Simulation summary

Ba3AgTeO6F in P21/m by the study of doping limits (r2SCAN, against HSE06's band edges) → p-type Fermi level limit above E$_{v}$ -0.09 eV
(001)-oriented Ni$_{3}$Be$_{2}$ surface in I4/mmm by r²SCAN → adsorption energy of intact H$_{2}$O (r²SCAN) -0.61 eV
RbWO3 in Pm-3m by GGA-PBEsol → mean atomic volume 12.4 Å³/atom
LiBeVO$_{4}$ in I-4 by r2SCAN+U → ΔH$_{f}$ -2.58 eV/atom
(0001)-oriented GdRh$_{3}$ surface in R-3m by r²SCAN → γ$_{surf}$ 1.85 J m-2
mullite-type Bi$_{2}$Fe$_{4}$O$_{9}$ by HSE → calculated VBM–CBM gap 3.60 eV [experiment: band gap 2.1 eV (approximate value)]
ZnV$_{2}$O$_{6}$ in Cmce by r²SCAN → r2SCAN high-frequency relative permittivity 5.01
ScHf$_{2}$NbC$_{3}$N in R3m by r²SCAN → mean atomic volume 11.9 Å³/atom
Sr$_{2}$ZnGe in P2$_{1}$/m by HSE → calculated VBM–CBM gap 0.14 eV
(101)-oriented KZr$_{2}$N$_{3}$ surface in I4/mmm by r²SCAN (remark: may be polar) → γ$_{surf}$ 1.47 J m-2
SmNiGa in Pnma by r²SCAN → mean atomic volume 18.5 Å³/atom
FrPaO$_{3}$ in Pm-3m by r²SCAN → G 72 GPa, Young's modulus E 185 GPa
ordered CdSn$_{0.5}$Ge$_{0.5}$N$_{2}$ in I-4 by the study of doping limits (r2SCAN, against HSE06's band edges) → p-type Fermi level limit above E$_{v}$ 1.48 eV, n-type Fermi-level pinning position below the conduction band edge -1.91 eV
Na$_{3}$SeF in Pm-3m by QSGW with the vertex → bandgap E$_{g}$ (QSGW + vertex) 4.90 eV, vertex-corrected QSGW direct band gap 5.08 eV
Co$_{11}$Ga in P-3m1, compare: mixture by DFT-LDA → volume in the local-density approximation 10.20 Å³/atom, E$_{form}$ calculated within the LDA -0.038 eV/atom, LDA max. site moment 1.57 μB
AgAu$_{2}$TaTe$_{4}$ in P-42c by r2SCAN+rVV10 → magnetization M 0.00 μ_B/atom
NaDySe2 in R-3m by the study of doping limits (r2SCAN+rVV10, against HSE06's band edges) → n-type Fermi-level pinning position below the conduction band edge -0.48 eV, p-type Fermi level limit above E$_{v}$ 0.21 eV, larger of the n-type and p-type doping limits 0.21 eV
HfN$_{2}$ in Pa-3 by r²SCAN → calculated VBM–CBM gap 1.56 eV
Be$_{4}$WN$_{4}$ in R3m by HSE → calculated E$_{g}$ (direct) 2.58 eV, calculated E$_{g}$ (with SOC) 2.41 eV
(001)-oriented Li$_{4}$CuGa$_{2}$SbS$_{8}$ surface in P-42m by r²SCAN → γ$_{surf}$ 0.54 J m-2
K5ErMo4O16 in C2/c by r²SCAN (remark: 4f moments left out) → magnetization M 0.00 μ_B/atom
Mg$_{4}$NiV$_{3}$P$_{16}$O$_{48}$ in P-1 by r2SCAN+U (remark: the magnetic order is undecided) → magnetization M 0.07 μ_B/atom
chalcopyrite CuBTe$_{2}$ by r2SCAN+rVV10 → mean atomic volume 21.4 Å³/atom
LiSrYbAlSbSe$_{2}$ in P6$_{3}$/mmc by r²SCAN → mean atomic volume 26.2 Å³/atom